Simulation summary

| Formula | Symmetry | Functional | 450 nm reflectance [%] | 550 nm reflectance [%] | 633 nm reflectance [%] | 650 nm reflectance [%] |
|---|---|---|---|---|---|---|
| CaNiRhP₂ | I4/mmm, no. 139 | r2SCAN | 45 | 50 | 58 | 59 |